orthorhombic YAuAgAl (Imm2) | r2SCAN meta-GGA | volume per atom 19.5 Å^3/atom
rhombohedral Mg2IrCu3 (R-3m) | DFT (PBEsol) | intrinsic resistivity at 300 K 13.3 micro-ohm cm
tetragonal Rb2Cs2OBr2 (I4/mmm) | vdW-DF2 | formation energy -1.68 eV atom⁻¹
rhombohedral CdInPS (R3m), +1.2% [0001] uniaxial strain | PBEsol on HSE06 bands + SOC | electron mobility (directional average, 300 K) 1188 cm2/V·s | μ_e along the stress axis at room temperature 1185 cm2/V·s | μ_n (⊥ stress, avg., 300 K) 1189 cm2/V·s | μ_p at room temperature (isotropic average) 97.07 cm2/V·s | 300 K mobility of holes in the loading direction 26.16 cm2/V·s | average μ_h normal to the stress axis at room temperature 132.5 cm2/V·s
trigonal InGa4AlSb6 (P3m1), uniaxial strain ∥ [11-20]: -4.5%, transverse dimensions constant | MACE-MPA-0 (machine-learned potential) | E_strain 17.65 meV per atom | stress along the uniaxial loading direction (positive for tension) -4.196 GPa
orthorhombic ordered BaSn0.5Ge0.5 (Amm2) | DFT (PBEsol) (remark: doubtful) | electron-phonon coupling constant λ 0.215 | electron MFP at room temperature 7.706 nm
tetragonal BaMgGeSe4 (P4/nbm) | DFT (PBEsol) (remark: without LO-TO splitting) | highest-frequency Γ mode without LO–TO splitting 334 cm⁻¹
monoclinic SrMg2PAs (Cm) | r2SCAN meta-GGA | calculated E_gap 1.74 eV
HfTiMoZn (P4mm) | r2SCAN+SOC | volume per atom 16.9 Å^3/atom
Ta2CrMn2Co (C2/m) | PET-OMat-S (machine-learned potential) | volume per atom 13.1 Å^3/atom
tetragonal Lu2SbTe (P4/mmm) | DFT (PBEsol) | volume per atom 26.7 Å^3/atom
trigonal Mg3Cd3S5Se (P3m1) | DFT (PBEsol) | lowest zone-center optical phonon frequency (negative if imaginary) 29.30 cm⁻¹ | mean high-frequency relative permittivity 5.196 | average lattice thermal conductivity at room temperature 8.629 W/(m·K) | lattice thermal conductivity perpendicular to the c axis at room temperature 10.70 W/(m·K) | lattice thermal conductivity (κ_xx + κ_yy + κ_zz)/3 at room temperature with one isotope per element 8.960 W/(m·K) | mean long-wavelength refractive index 2.279
orthorhombic FeCo5Al3Si3 (Imm2) | DFT (PBEsol) | N(E) within ~0.4 eV of E_F 0.519 states/eV per atom | spin polarisation near the Fermi level 21.79 % | modulus of rigidity (Hill average) 105.4 GPa | E_Hill 273.3 GPa | max. Γ phonon freq. (computed cell) 406.0 cm⁻¹ | largest single-site spin moment (m_max) 0.547 Bohr magnetons
rhombohedral Sc2HfN2 (R-3m) | r2SCAN+D3(BJ) (remark: without LO-TO splitting) | highest-frequency Γ mode without LO–TO splitting 520 cm⁻¹
tetragonal Rh2CuAl (P4mm) | MS-B86bl | volume per atom 13.1 Å^3/atom
hexagonal TaC (P-62m) | PET-OMat-S (machine-learned potential) (remark: without LO-TO splitting) | highest-frequency Γ mode without LO–TO splitting 763 cm⁻¹
tetragonal Zr3GeO8 (I-42m), (110) biaxial strain, ε = +1% | r2SCAN meta-GGA | lowest zone-center optical phonon frequency (negative if imaginary) 123.0 cm⁻¹ | mean high-frequency relative permittivity 4.784 | mean long-wavelength refractive index 2.187
tetragonal K2CdGeSe4 (I-42m) | HSE06 hybrid DFT | calculated E_gap 2.73 eV
rock-salt ZrN (Fm-3m), (111) biaxial strain, ε = -1.5% | DFT (PBEsol) | ρ_0λ within the basal plane 6.768 10⁻¹⁶ Ω m² | ρλ product along [001] 6.741 10⁻¹⁶ Ω m² | E_strain 6.872 meV per atom | ⟨σ_∥⟩ (tension positive) -6.683 GPa
tetragonal YCoIn5 (P4/mmm) | DFT (PBEsol) | volume per atom 21.4 Å^3/atom
tetragonal Fe2PdPt (I-4m2) | HSE06 hybrid DFT | largest single-site spin moment (m_max) 3.557 Bohr magnetons
rhombohedral ordered GaTe0.5Se0.5 (R3m), (0001) biaxial strain, ε = +3% | rev-vdW-DF2 | E_strain 11.77 meV per atom | ⟨σ_∥⟩ (tension positive) 2.310 GPa
orthorhombic Na2Au2Se3S (Amm2) | PET-OMat-S (machine-learned potential) (remark: without LO-TO splitting) | highest-frequency Γ mode without LO–TO splitting 300 cm⁻¹
NbCo3S4 (P-43m) | r2SCAN meta-GGA (remark: not the ground state; doubtful: the cells may be in different spin or electronic states, so their differences needn't come from the stated change) | volume per atom 19.3 Å^3/atom